Calculated properties

* LaTiAgN (No. 63): OFR2 density of states within about 0.2 eV of the Fermi level 0.566 states/eV per atom
* ordered Cu2Cd0.5Hg0.5SnTe4 (No. 38): SOGGA formation energy -0.11 eV per atom
* BaAgNiAl5 (C2): MACE-MPA-0 (machine-learned potential) volume 19.6 Å³ per atom
* Mo5Cu3Ni2 (No. 8), at p = 10 GPa: PBEsol volume 12.7 Å³ per atom
* Sr2Cu2O5 (No. 55), under uniaxial strain of -1% in the [001] direction: AM05 density of states within about 0.4 eV of the Fermi level 0.581 states/eV per atom
* ordered CsMg0.5Cd0.5P (No. 115): r2SCAN volume 29.6 Å³ per atom
* Re3Ge (I4/mmm): PET-OMat-S (machine-learned potential) volume 14.9 Å³ per atom
* Y2CuZn4Ga3 (P-4m2), +2% biaxial strain in the (100) plane: r²SCAN+SOC density of states within about 0.2 eV of the Fermi level 0.341 states/eV per atom, energy relative to the unstrained cell 7.633 meV/atom, mean in-plane stress, positive in tension 3.178 GPa